Calculated properties

## Hf1 S2 Se2 Sn1 (P3m1), -2.25% axial strain along [11-20] at fixed cross-section
r2SCAN+D3(BJ) results
average nearest-neighbor distance: 2.587 angstrom
smallest first-neighbour distance of hafnium: 2.534 angstrom
longest Hf–neighbour distance in the first coordination sphere: 2.674 angstrom

## GeSi5N8 (Pm), -4.5% biaxial strain in the (001) plane, other dimensions held
PBE results
average nearest-neighbor distance: 1.703 angstrom
smallest first-neighbour distance of silicon: 1.687 angstrom
longest Si–neighbour distance in the first coordination sphere: 1.728 angstrom

## N1 W2 (I41/amd), lattice parameters set to Ti2N values
LDA results
average nearest-neighbor distance: 2.041 angstrom
mean bond length between the W site and its 3 nearest neighbours: 2.111 angstrom

## ordered Zr1.5Ti1.5Hg (R32), under biaxial strain of +2% in the (10-10) plane, other dimensions fixed
LDA results
average nearest-neighbor distance: 2.745 angstrom
smallest first-neighbour distance of zirconium: 2.661 angstrom
longest Zr–neighbour distance in the first coordination sphere: 3.352 angstrom

## B20 CoSi (P213), +3.6% biaxial strain in the (001) plane, other dimensions held
PBEsol results
average nearest-neighbor distance: 2.319 angstrom
smallest first-neighbour distance of cobalt: 2.319 angstrom
longest Co–neighbour distance in the first coordination sphere: 2.774 angstrom

## α-Mg3Sb2, under biaxial strain of -2.25% in the (0001) plane, other dimensions fixed
r2SCAN results
average nearest-neighbor distance: 2.833 angstrom
smallest first-neighbour distance of antimony: 2.776 angstrom
longest Sb–neighbour distance in the first coordination sphere: 3.057 angstrom

## In1 O3 Sc1 (R3c), lattice parameters set to InGaO3 values
PBE results
average nearest-neighbor distance: 2.033 angstrom
mean bond length between the Sc site and its 6 nearest neighbours: 2.085 angstrom

## Co3 Ni3 Ru2 (P4mm), lattice parameters set to Fe2Co3Ni3 values
PBEsol results
average nearest-neighbor distance: 2.448 angstrom
mean bond length between the Ru site and its 12 nearest neighbours: 2.465 angstrom

## Cu2 Ni2 Ru1 (C2/m), under biaxial strain of +3% in the (100) plane, other dimensions fixed
PBEsol results
average nearest-neighbor distance: 2.515 angstrom
smallest first-neighbour distance of nickel: 2.522 angstrom
longest Ni–neighbour distance in the first coordination sphere: 2.725 angstrom

## Hg2STe (P3m1), on the lattice of Cd2STe
PBEsol results
average nearest-neighbor distance: 2.600 angstrom
mean bond length between the Hg site and its 4 nearest neighbours: 2.676 angstrom

## ordered ZrTa0.5Nb0.5N2 (Pmm2), under biaxial strain of +2% in the (001) plane, other dimensions fixed
r2SCAN results
average nearest-neighbor distance: 2.249 angstrom
smallest first-neighbour distance of nitrogen: 2.216 angstrom
longest N–neighbour distance in the first coordination sphere: 2.325 angstrom

## TaWMo2As4 (Pmm2), on the lattice of TaWMo2P4
PBE results
average nearest-neighbor distance: 2.476 angstrom
mean bond length between the As site and its 6 nearest neighbours: 2.483 angstrom